NiCuZnAl [P4mm], Pb substituting for Al, 1 in 8
functional: WC
density of states N(E) averaged over approximately E<sub>F</sub> ± 0.4 eV: 0.351 states/eV per atom